{"compound": "clean m-HfO2(001)", "system": "surface O atom (bonded to 2 Hf, and to Al of the adsorbate; 0.1 Å below the adsorbate-free surface's top heavy atom) beside intact adsorbed AlMe2(OiPr), θ = 0.95 nm⁻²", "method": "r²SCAN on r²SCAN+rVV10 geometries", "remark": "the surface is metastable, as it has a lower form; at best metastable, as a reacted form is lower; a bond of the surface opens", "atoms-in-molecules (AIM) charge on O in the ground state [e]": -1.45, "final-state partial charge on O from Bader analysis, including the charge of the core hole [e]": -0.86}